compound & symmetry & case & functional & remark & result \\
\hline
Si2Zr & Cmcm & - & r2SCAN + Boltzmann transport & this method missed its lab check & electrical resistivity due to phonon scattering at 673 K, current along a 37.2 micro-ohm cm; electrical resistivity due to phonon scattering at 673 K, current along b 88.8 micro-ohm cm; ρph along the c axis at 673 K 30.8 micro-ohm cm; direction-averaged phonon-limited resistivity at 673 K 42.5 micro-ohm cm \\
GaInO4Zn & P2/m & nitrogen atom occupying an oxygen lattice site, cation-ordered model, O sublattice site surrounded by 2 Ga + 2 Zn at 1.99 Å on average, spin moment 2 μB at charge +1 and 1 μB at charge 0, higher-energy local minimum at charge 0 & r2SCAN + one-dimensional multiphonon theory with HSE06 coupling & one charge is never the lowest (negative U); from an extrapolated curve; such values missed their lab check badly, and real capture can be far faster & hole trapping cross-section at 300 K, direct multiphonon mechanism, trap charge 0 before capture 1.5e-16 cm² \\
P substituting for Sc at the coincidence interface of Al3Sc(111) with O-terminated α-quartz SiO2(0001) & - & one solute atom per 0.87 nm², matched at 3:4 surface cells, rotated by 30°, SiO2 strained by 1.7% and 1.7% & DFT-PBEsol & the same calculation in r2SCAN missed its lab check; an idealized interface, with no sites tried inside the SiO2; the partner has distorted; a lower structure may exist; the conductor would break within itself first; the fracture surfaces are metastable; the bare oxygen-rich face may have a lower form & Rice-Wang ΔW_sep per solute, solute retained on the cleaved Al3Sc surface (< 0 embrittling) -0.19 eV \\
the reaction MoO2Cl2* + Si* → MoO2Cl* + SiCl* on Mo(111) & - & - & optB88-vdW//rev-vdW-DF2 & the same calculation in rev-vdW-DF2 missed its lab check; the top lies below the separated reactants or products & reaction barrier referenced to the separately adsorbed reactants 0.45 eV \\
amorphous In-Zn oxide (In:Zn = 1:2) & - & Zn atom (bonded to 4 O at 1.94 to 2.11 Å), defect-free, quenched sample 2 & HSE06 on r2SCAN geometries & such values missed their lab check; a learned potential made the glass & ⁶⁷Zn quadrupolar coupling constant C_Q 33.8 MHz \\
c-In2O3 & - & chromium atom occupying an indium lattice site, on In bonded to 6 O at 2.19 Å on average, magnetization 1 μB per cell at charge +2 and 2 μB per cell at charge +1 & hybrid DFT (HSE06) & the host also self-traps holes; such barriers missed their lab check, and real ones can be far lower & height of the crossing point above the initial-state minimum in the configuration coordinate diagram, hole capture at q = +1 0.06 eV; Marcus activation energy for hole capture by the defect in charge state +1 0.06 eV \\
OZn & - & vanadium atom occupying a zinc lattice site, defects of charge +3, no scattering by free electrons or holes, mean over crystal directions & HSE06 (partly with r2SCAN force constants) + T-matrix and Boltzmann transport & the same calculation in r2SCAN missed its lab check on dopants that give free carriers; the defect's scattering is probably a little low & defect concentration nd that lowers κL by 10% at 300 K 6.4e+18 cm⁻³; defect concentration nd that lowers κL by 50% at 300 K 1.1e+20 cm⁻³ \\
the gas-phase reaction AlEt3(CO) → AlEt3 + CO & - & - & a collision-limit estimate on ωB97M(2)//PBE0-D3(BJ) & not checked against measurements; at the collision or kT/h limit & log₁₀ of the upper-bound high-pressure-limit rate coefficient in s⁻¹ at 200 °C 13.0 \\